Calculated properties

With PBEsol, we obtain for tetragonal SrPtZn(100) surface (space group #129) (film 4.3 angstroms in thickness) a calculated band-gap energy of 0.00 eV.

Calculations on orthorhombic Fr2Ni3S4(110) surface (space group #69) (film 7.6 angstroms in thickness) with HISS yield a calculated band-gap energy of 0.72 eV.